DFT results

crystal  symmetry  functional  theoretical Eg [eV]
Mg(SH)Cl  P63mc  HSE06  4.83